ωB97X-D3(BJ) gives the gas-phase oxidative addition IrH(PF3)3 + NH3 → IrH2(NH2)(PF3)3 (remark: a species has a lower, rearranged form; the path may end in a higher isomer of the product; a species is a high-lying triplet, not what would really form) a N–H distance in the product (broken bond) of 3.63 Å, a Mayer bond order (MBO) of the cleaved N–H bond in the product of 0.04, a product Ir-N bond length (bond formed by the reaction) of 2.04 Å, a Mayer bond order of the new Ir-N bond in the product of 0.76, a product Ir-H bond length (bond formed by the reaction) of 1.61 Å and a Mayer bond order of the new Ir-H bond in the product of 0.81.

ωB97X-D3(BJ) gives the transition state of the gas-phase oxidative addition Mo(EtCp)2 + NH3 → MoH(EtCp)2(NH2) (on the S = 0 spin surface) a N-H distance (breaking bond) of 1.44 Å, a Mayer bond order of the breaking N–H bond of 0.39, a forming Mo–N bond length of 2.24 Å, a Mayer bond order of the forming Mo-N bond of 0.45, a forming Mo–H bond length of 1.73 Å and a Mayer bond order of the forming Mo-H bond of 0.50.